Simulation summary

Boltzmann equation in r2SCAN run on monoclinic calcium aluminum tantalum oxide (Ca2AlTaO6) (P2_1/c) finished: fraction of the phonon thermal conductivity carried by interband tunneling at 300 K (r2SCAN BTE) = 9.40 %, ratio of maximum to minimum directional lattice thermal conductivity at 300 K from the Boltzmann transport equation with the r2SCAN functional = 1.11, r2SCAN BTE phonon thermal conductivity κph in the direction of poorest heat conduction at 300 K = 6.18 W/(m·K), mean relative phonon linewidth at 300 K (BTE, r2SCAN) = 1.82 %, average lattice thermal conductivity at 300 K (r2SCAN) = 6.47 W/(m·K)
Boltzmann equation in r2SCAN run on CuAlTeSe (Cc) finished: fraction of the phonon thermal conductivity carried by interband tunneling at 300 K (r2SCAN BTE) = 1.26 %, ratio of maximum to minimum directional lattice thermal conductivity at 300 K from the Boltzmann transport equation with the r2SCAN functional = 1.17, r2SCAN BTE phonon thermal conductivity κph in the direction of poorest heat conduction at 300 K = 6.19 W/(m·K), mean relative phonon linewidth at 300 K (BTE, r2SCAN) = 1.55 %, average lattice thermal conductivity at 300 K (r2SCAN) = 6.66 W/(m·K)
Boltzmann equation in r2SCAN run on SrMo5O8 (P21/c) finished: fraction of the phonon thermal conductivity carried by interband tunneling at 300 K (r2SCAN BTE) = 3.75 %, ratio of maximum to minimum directional lattice thermal conductivity at 300 K from the Boltzmann transport equation with the r2SCAN functional = 1.55, r2SCAN BTE phonon thermal conductivity κph in the direction of poorest heat conduction at 300 K = 7.27 W/(m·K), mean relative phonon linewidth at 300 K (BTE, r2SCAN) = 0.75 %
Boltzmann equation in r2SCAN+rVV10 run on tetragonal Hg2GeSe4 (I-4) finished: fraction of the phonon thermal conductivity carried by interband tunneling at 300 K (r2SCAN BTE) = 6.63 %, ratio of maximum to minimum directional lattice thermal conductivity at 300 K from the Boltzmann transport equation with the r2SCAN functional = 1.34, r2SCAN BTE phonon thermal conductivity κph in the direction of poorest heat conduction at 300 K = 0.88 W/(m·K), mean relative phonon linewidth at 300 K (BTE, r2SCAN) = 3.70 %, average κ_lat (r2SCAN+vdW, 300 K) = 1.09 W/(m·K)
Boltzmann equation in r2SCAN+rVV10 run on tetragonal cadmium manganese aluminum sulfide (CdMnAl4S8) (P-4) finished: fraction of the phonon thermal conductivity carried by interband tunneling at 300 K (r2SCAN BTE) = 2.00 %, mean relative phonon linewidth at 300 K (BTE, r2SCAN) = 1.00 %
Boltzmann equation in r2SCAN+rVV10 run on alpha-vanadium pentoxide finished: fraction of the phonon thermal conductivity carried by interband tunneling at 300 K (r2SCAN BTE) = 5.62 %, ratio of maximum to minimum directional lattice thermal conductivity at 300 K from the Boltzmann transport equation with the r2SCAN functional = 2.95, κ_lat along the lowest-conductivity axis (T = 300 K, r2SCAN+rVV10) = 3.68 W/(m·K), mean relative phonon linewidth at 300 K (BTE, r2SCAN) = 2.40 %, average κL at 300 K (BTE, r2SCAN) = 6.88 W/(m·K); vs experimental value: thermal conductivity 4.4 W/(m K) (298 K)
Boltzmann equation in r2SCAN run on rhombohedral ZnAlPS (R3m) finished: fraction of the phonon thermal conductivity carried by interband tunneling at 300 K (r2SCAN BTE) = 0.47 %, ratio of maximum to minimum directional lattice thermal conductivity at 300 K from the Boltzmann transport equation with the r2SCAN functional = 1.17, r2SCAN BTE phonon thermal conductivity κph in the direction of poorest heat conduction at 300 K = 19.44 W/(m·K), mean relative phonon linewidth at 300 K (BTE, r2SCAN) = 0.85 %, average lattice thermal conductivity at 300 K (r2SCAN) = 21.59 W/(m·K)
Boltzmann equation in r2SCAN run on trigonal ordered Cd0.2Zn0.8S (P3m1) finished: fraction of the phonon thermal conductivity carried by interband tunneling at 300 K (r2SCAN BTE) = 1.64 %, ratio of maximum to minimum directional lattice thermal conductivity at 300 K from the Boltzmann transport equation with the r2SCAN functional = 1.79, r2SCAN BTE phonon thermal conductivity κph in the direction of poorest heat conduction at 300 K = 7.30 W/(m·K), average frequency-normalised phonon broadening at 300 K at the r2SCAN level = 1.8 %, average κL at 300 K (BTE, r2SCAN) = 11.16 W/(m·K)